InZn$_2$KSe$_4$ (space group I222) / DFT (PBEsol) (remark: without LO-TO splitting) / maximum zone-center phonon frequency (no LO-TO splitting): 318 1/cm
B3 BeSe, +3% shear strain between [001] and [110] / DD-RSH-CAM / theoretical bandgap: 3.80 eV [observed: unstrained BeSe (F-43m): band gap = 4.2 eV]
Mo$_2$W$_2$GeSi$_7$ (space group P4mm) / HSEsol / V/N: 13.3 A^3/atom
In3AlAs4 (space group P3m1) / r2SCAN+D3(BJ)-ATM / V/N: 26.7 A^3/atom
Ti$_2$ZrSe$_6$ (space group P$\bar{3}$m1), -2.4% uniaxial strain along [1-100] / LAK / N(E) within ~0.2 eV of E$_F$: 0.129 states/eV per atom
Zn$_2$Be$_2$Te$_3$Se (space group C2) / HSE06 hybrid DFT / theoretical bandgap: 2.70 eV
AlCr$_2$B (space group P6$_3$/mmc) / DFT-LDA / V/N: 10.9 A^3/atom
Ti$_2$Zr$_2$GeSi (space group P4mm), +2% biaxial strain in the (001) plane / DFT (PBEsol) / N(E) within ~0.2 eV of E$_F$: 0.893 states/eV per atom / energy difference ΔE with respect to the unstrained lattice: 11.49 meV atom⁻¹ / mean biaxial stress (tension positive): 5.048 GPa